Simulation summary

The reaction Ru(tmm)(CO)3 → Ru(tmm)(CO)2* + CO (Ru(tmm)(CO)3 = tricarbonyl(trimethylenemethane)ruthenium) at a full inhibitor layer of acetic acid (bound by AcOH + OH* → C2H3O2* + H2O; 5.4 per nm²), less one molecule per cell, on amorphous Al<sub>2</sub>O<sub>3</sub> with 7.2×10¹⁴ OH/cm² (1.11 nm² cell, gas at 10 Pa) was studied in transition-state theory on ωB97M-V//r²SCAN+rVV10 (remark: not checked against measurements; from a constrained structure, not a true saddle; one patch of a glass that a learned potential made; the final products' energy is unknown; the reference layer relaxed to a lower form; the slab has a lower form; with estimated vibrations), where its log10 of the net turnover frequency in s⁻¹ at 150 °C, neglecting competing reactions equals -29.8, its log10 of the net turnover frequency in s⁻¹ at 250 °C, neglecting competing reactions equals -24.1 and its log10 of the net turnover frequency in s⁻¹ at 350 °C, neglecting competing reactions equals -20.3.

Within transition-state theory on optB88-vdW//r²SCAN+rVV10, the reaction Ru(chd)(CO)3 → Ru(chd)(CO)2* + CO* (Ru(chd)(CO)3 = tricarbonyl(1,3-cyclohexadiene)ruthenium) at a full inhibitor layer of (dimethylamino)trimethylsilane (bound by SiMe3(NMe2) → SiC5H14N* + ½ H2; 1.9 per nm²), less one molecule per cell, on bare Ru(0001) (1.57 nm² cell, gas at 10 Pa) (remark: not checked against measurements; the inhibitors move aside, over an unknown barrier; with estimated vibrations) is found to have a log10 of the net turnover frequency in s⁻¹ at 150 °C, neglecting competing reactions of 4.2, a log10 of the net turnover frequency in s⁻¹ at 250 °C, neglecting competing reactions of 4.1 and a log10 of the net turnover frequency in s⁻¹ at 350 °C, neglecting competing reactions of 4.1.